First-principles data

Ni₂CuIn [Fm-3m] | DFT (PBEsol) | density of states N(E) averaged over approximately EF ± 0.2 eV: 0.605 states/eV per atom | mean Fermi speed: 5.007 10⁵ m/s
V2CTe [P63/mmc] | HSE12s | density of states N(E) averaged over approximately EF ± 0.2 eV: 0.422 states/eV per atom
Sr₂Ni₂As₂N [C2/m], under uniaxial strain of +2% in the [001] direction, other dimensions fixed | HISS | density of states N(E) averaged over approximately EF ± 0.2 eV: 0.406 states/eV per atom
Cu₃Mg [Pm-3m] | DFT-LDA | density of states N(E) averaged over approximately EF ± 0.2 eV: 0.291 states/eV per atom | Hill-averaged shear modulus GH: 47.64 GPa | polycrystalline Young's modulus (Hill): 127.0 GPa | single-crystal elastic constant C11: 153.4 GPa | single-crystal elastic constant C12: 114.1 GPa | single-crystal elastic constant C44: 84.88 GPa
tin monosulfide (SnS) [P6₃/mmc] | DFT (r2SCAN) | density of states N(E) averaged over approximately EF ± 0.2 eV: 0.140 states/eV per atom | E − E(Imm2): 113.2 meV per atom
CoNi₃Ge₂ [P4mm], +2.4% equibiaxial strain in (001) | DFT-LDA | density of states N(E) averaged over approximately EF ± 0.2 eV: 0.728 states/eV per atom
nickel disulfide (NiS₂) [P6₃mc], uniaxial [11-20] strain of -3.6% | HSE06+D3(BJ) | density of states N(E) averaged over approximately EF ± 0.2 eV: 0.175 states/eV per atom
Cu2AuAl [P4/mmm] | hybrid DFT (HSE06) | density of states N(E) averaged over approximately EF ± 0.2 eV: 0.234 states/eV per atom | mean Fermi speed: 12.74 10⁵ m/s
Sc₅CoGa₄ [P4/mmm] | hybrid DFT (HSE06) | density of states N(E) averaged over approximately EF ± 0.2 eV: 0.249 states/eV per atom | spin polarisation near the Fermi level: 21.41 % | largest on-site spin moment: 1.666 μB
Ti₂Mo₅Co [Pmmm], uniaxial [100] strain of +2% | HSEsol | density of states N(E) averaged over approximately EF ± 0.2 eV: 0.547 states/eV per atom | spin polarisation near the Fermi level: 20.15 % | largest on-site spin moment: 1.802 μB
ordered CdSe₀.₅Te₀.₅ [P4/nmm] | DFT-LDA | density of states N(E) averaged over approximately EF ± 0.2 eV: 0.334 states/eV per atom
ordered CsRbHgP₀.₅As₀.₅ [Pm] | rSCAN | density of states N(E) averaged over approximately EF ± 0.2 eV: 0.163 states/eV per atom